Simulation summary

According to vdW-DF3-opt2, Nb2ReS6 [No. 8] has an energy of formation of -1.14 eV/atom. At the r2SCAN+rVV10 level, In2GeTe4 [I-4m2] (remark: doubtful: it includes the strain energy of another functional's geometry) shows an energy of formation of -0.17 eV/atom. At the r2SCAN+rVV10 level, URuB4 [Cmmm] (+3% uniaxial strain along [001], other dimensions held) shows a density of states within about 0.4 eV of the Fermi level of 0.878 states/eV per atom, an energy relative to the unstrained cell of 12.11 meV/atom and a uniaxial stress, positive in tension of 12.33 GPa. According to DFT-PBEsol, Ag2Li2TiS4 [I-42m] (-2% uniaxial strain along [001]) has a volume of 20.1 Å³/atom. At the DFT (LDA) level, HfMg2Sc2 [No. 139] (on the lattice of Mg2Sc2Ti) shows a density of states within about 0.2 eV of the Fermi level of 0.869 states/eV per atom. At the MS1 level, Cu2Ga3Ti3 [No. 189] (remark: doubtful: it includes the strain energy of another functional's geometry) shows an energy of formation of -0.37 eV/atom. At the r2SCAN+D3(BJ) level, C4H8N10O8 [No. 2] (+3% biaxial strain in the (001) plane, other dimensions held) (remark: doubtful) shows a hole mass (harmonic mean over directions) of 8.037 m_e. At the PET-OMat-S (machine-learned potential) level, Al4Au3Co [No. 164] shows a lowest optical phonon at the zone centre (negative if imaginary) of 56.09 cm⁻¹. At the DFT-r2SCAN level, CaCoP2Rh [No. 119] shows a net moment of 0.21 μB/atom. According to DFT-PBEsol, ordered In0.25Ga0.375Al0.375As [No. 156] (-1.6% biaxial strain in the (10-10) plane) has a volume of 23.7 Å³/atom. At the BEEF-vdW level, FeCo5Zn2 [I4/mmm] shows a volume of 11.8 Å³/atom. At the SevenNet-0 (machine-learned potential) level, Al6AuCuLa6Si4 [No. 189] (+4.5% biaxial strain in the (0001) plane, other dimensions held) shows an energy relative to the unstrained cell of 31.15 meV/atom and a mean in-plane stress, positive in tension of 4.614 GPa. According to DFT-r2SCAN, ordered Hf0.25Zr0.25Ti0.5NbGe [No. 38] (at 4 GPa) has a lattice constant a of 5.343 Å, a lattice constant b of 5.353 Å, a lattice constant c of 14.51 Å, a density of 8.226 g/cm³, a mean distance to the nearest neighbour of 2.673 Å and a shortest distance from Zr to its first shell of neighbours of 2.662 Å. At the GFN1-xTB (tight binding) level, Ir7Sn [No. 225] shows a longitudinal speed of sound in a polycrystal of 4.436 km/s, a transverse speed of sound in a polycrystal of 2.532 km/s and an elastic Debye temperature of 340.7 K. According to DFT-PBEsol, CaCdHP [No. 186] (+2% biaxial strain in the (0001) plane) has a volume of 18.8 Å³/atom. According to DFT-PBEsol, ordered Ga0.4Al0.6N [No. 44] (+2.25% shear strain between [001] and [100]) has a mean electron mass of 0.25 m_e. At the r2SCAN+D3(BJ) level, C2H5N7O4 [No. 14] (at 0.5 GPa) shows a lowest optical phonon at the zone centre (negative if imaginary) of 47.37 cm⁻¹. At the SCAN+rVV10 level, LiPSeTe [No. 160] shows a volume of 26.0 Å³/atom. At the PET-OMat-S (machine-learned potential) level, VRe7 [P4/mmm] (on the lattice of VW7) shows a shear modulus (Hill average) of 78.90 GPa, a Young's modulus (Hill average) of 214.2 GPa, an elastic constant C11 of 384.7 GPa, an elastic constant C12 of 140.5 GPa, an elastic constant C13 of 225.3 GPa and an elastic constant C33 of 297.0 GPa. According to rSCAN, AgAuBa2F2Te2 [No. 115] has a hole mass (harmonic mean over directions) of 0.490 m_e. At the PET-OMat-S (machine-learned potential) level, CoSiTa [No. 131] shows an energy relative to the F-43m order of 356.2 meV/atom. According to TM, GeIn4Sc5 [No. 123] has a density of states within about 0.2 eV of the Fermi level of 1.034 states/eV per atom. According to EAM (force field), AgCo4Ti5 [No. 123] (remark: doubtful: it relaxed to a cell whose proportions differ from the given one's by over 8%) has a volume of 14.9 Å³/atom. According to SOGGA, CrNa6S4 [No. 186] has a density of states within about 0.4 eV of the Fermi level of 0.361 states/eV per atom, a spin polarisation near the Fermi level of 99.98 % and a largest spin moment on one atom of 3.363 μB.